DFT results

[r²SCAN] Au6Cu2Ge in C2/m: number of electrons in occupied 4p states per Ge atom = 3.0, band center ε_4p − E_F of occupied Ge states = -4.45 eV
[r²SCAN] Na2O7Os in P21: number of electrons in occupied 5d states per Os atom = 4.6, Os 5d-band center vs. VBM (occupied states) = -5.68 eV, number of electrons in occupied 2p states per O atom = 4.5, O 2p-band center vs. VBM (occupied states) = -2.94 eV
[r²SCAN+rVV10] C11H19N3O6 in P-1: number of electrons in occupied 2p states per N atom = 3.6, N 2p-band center vs. VBM (occupied states) = -5.53 eV
[r²SCAN] Au8CuIn2 in C2/m: number of electrons in occupied 3d states per Cu atom = 9.8, band center ε_3d − E_F of occupied Cu states = -2.61 eV, number of electrons in occupied 5d states per Au atom = 9.7, band center ε_5d − E_F of occupied Au states = -4.67 eV, number of electrons in occupied 5s states per In atom = 1.3, band center ε_5s − E_F of occupied In states = -6.34 eV